First-principles data

## La2CuZn16 in R3m
r2SCAN results
zinc 3d occupation number per atom: 10
occupied Zn 3d band center relative to the Fermi level: -7.59 eV